Calculations on TlSbF6 (space group R-3m) (R-3m starting geometry) with LDA yield an elastic stiffness constant C33 of 68.12 GPa, an elastic stiffness constant C44 of 4.38 GPa, a Poisson's ratio from the Hill-averaged bulk and shear moduli of 0.362, a longitudinal sound speed in the polycrystalline material of 2.905 km/s, a transverse acoustic velocity v_T in polycrystalline form of 1.352 km/s and a θ_D^el of 184.0 K.
With PBEsol, we obtain for strontium manganese iridium arsenide (SrMnIrAs2) (space group F222) (-0.8% uniaxial deformation along [001]) a net magnetic moment μ of 0.00 μB/atom.
Calculations on VIn3O6 (space group R3) (spins alternating (0001) planes) with mBEEF yield a maximum local spin moment of 1.889 μB.
With PBEsol+DMFT, we obtain for the Ti-Ni-Co compound TiNiCo6 (space group P4/mmm) (P4/mmm chemical order, 33% hetero-pairs) a largest screened d-shell local moment in the paramagnetic phase of 0.624 μB, a largest instantaneous d-shell magnetic moment of 1.610 μB and a quasiparticle mass renormalisation of 1.931.